First-principles data

crystal  symmetry  method  bulk modulus [GPa]
Cs2LiCrBr6  P-3m1, No. 164  PBEsol  13
Ta2Nb2Mn  I4/mmm, No. 139  PBEsol  212
RuRh3  I4/mmm, No. 139  PET-OMat-S (machine-learned potential)  258
chalcopyrite CdSnSb2  -  MACE-MPA-0 (machine-learned potential)  40